Within TM, PbSnSTe (P2$_1$/m) (remark: doubtful) is found to have a m$_e$* of 0.17 mₑ.
Within HISS, the barium gold nitride Ba2AuN (R3m) is found to have a m$_e$* of 0.35 mₑ.
Within mBEEF, ZrSHCl (R3m) is found to have a m$_e$* of 1.20 mₑ.
Ca$_2$AgGaSe$_4$ (I-42m) was studied in optB88-vdW, where its m$_e$* equals 0.20 mₑ.
Within hybrid DFT (HSE06), yttrium orthoniobate (YNbO$_4$) (I4$_1$/amd) is found to have a m$_e$* of 0.97 mₑ.
Within rVV10, a two-dimensional crystal of CdAt$_2$ (R-3m) (4 ML) is found to have a m$_e$* of 0.12 mₑ.
Within r2SCAN+SOC, ScAsTe (Pnma) (remark: doubtful: the gap is so narrow that the bands may be inverted) is found to have a m$_e$* of 0.18 mₑ.
Within hybrid DFT (HSE06), chalcopyrite beryllium silicon nitride is found to have a m$_e$* of 0.34 mₑ.
Within DFT (r2SCAN), ordered Zn$_{0.5}$Cd$_{0.5}$Sn$_{0.5}$Ge$_{0.5}$As$_2$ (P1) (remark: doubtful: the gap is so narrow that the bands may be inverted) is found to have a m$_e$* of 0.02 mₑ.
CoTeBr (R3m) was studied in rVV10, where its m$_e$* equals 0.79 mₑ.
9R-BaGeO3 (R-3m) was studied in DFT (PBEsol), where its m$_e$* equals 0.33 mₑ.
SnSi$_2$N$_4$ (P2$_1$/m) was studied in TPSS, where its m$_e$* equals 0.39 mₑ.
Within TASK, InSbS (Cm) is found to have a m$_e$* of 0.28 mₑ.
Within PBEsol+D3(BJ), AlGaTe5 (I-4) is found to have a m$_e$* of 0.18 mₑ.
Rb2VF2Br4 (I4/mmm) was studied in DFT (r2SCAN) (remark: doubtful), where its m$_e$* equals 8.26 mₑ.
Ir2BiSbSe2 (P21) was studied in DFT (PBEsol), where its m$_e$* equals 0.26 mₑ.
Within PBEsol+D3, Rb$_3$Li$_3$Zn$_2$CdS$_6$ (F222) is found to have a m$_e$* of 0.24 mₑ.
Within rVV10, Co2Se2BrCl (P-1) (remark: doubtful: it relaxed to a cell whose proportions differ from the given one's by over 8%) is found to have a m$_e$* of 0.63 mₑ.
ordered Mg$_{0.5}$Zn$_{0.5}$GaAlO$_4$ (Imm2) was studied in vdW-DF-cx, where its m$_e$* equals 0.29 mₑ.
Within HISS, Ca2Pd2TeSeO12 (C2) is found to have a m$_e$* of 2.67 mₑ.
Within DFT (LDA), Ti$_2$GeO$_6$ (C222) (remark: doubtful) is found to have a m$_e$* of 1.56 mₑ.
Ac$_4$Se$_2$TeSH$_4$ (C2/m) was studied in DFT (PBEsol), where its m$_e$* equals 0.32 mₑ.
Yb$_6$O$_6$Se$_2$S (P-31m) was studied in EV93, where its m$_e$* equals 0.59 mₑ.
HfSi$_4$Ge$_2$C$_7$ (Cm) was studied in DFT (r2SCAN), where its m$_e$* equals 0.43 mₑ.
Cs$_3$IrH$_6$ (Fm-3m) was studied in DFT (PBEsol), where its m$_e$* equals 0.49 mₑ.
InSe$_3$ (P1) was studied in rVV10, where its m$_e$* equals 0.27 mₑ.
HgAl$_2$Te$_2$Se$_2$ (P1) was studied in DFT (PBEsol), where its m$_e$* equals 0.15 mₑ.
ordered MoOI$_{0.5}$Cl$_{3.5}$ (P1) was studied in vdW-DF-C09, where its m$_e$* equals 1.11 mₑ.
KLi$_2$Sb (Pmmn) was studied in HISS+SOC, where its m$_e$* equals 0.30 mₑ.
Within mTASK, Cd2TaNbO7 (Cm) is found to have a m$_e$* of 1.54 mₑ.
Within DFT (PBEsol), ordered In$_{0.4}$Al$_{0.6}$P$_{0.4}$As$_{0.6}$ (C2) is found to have a m$_e$* of 0.10 mₑ.
Within DFT (PBEsol), ordered Sr$_{1.5}$Ca$_{2.5}$NiS$_6$ (R32) is found to have a m$_e$* of 0.52 mₑ.